MACE-MPA-0 (machine-learned potential) run on AlRu2Si2 in P-3m1, on the lattice of Co2AlSi2 (remark: without LO-TO splitting) finished: top zone-centre optical mode = 571 cm⁻¹